DFT results

zinc-blende BP, after r2SCAN+rVV10 structural relaxation / r²SCAN (remark: of the electrons alone, at long wavelengths) / refractive index: 2.96 / birefringence magnitude: 0.000; vs observed: refractive index 3.1 (at 589 nm)
Bi2ZnB2O7 (space group Pba2) / RPBE (remark: of the electrons alone, at long wavelengths) / refractive index: 2.12 / birefringence magnitude: 0.0890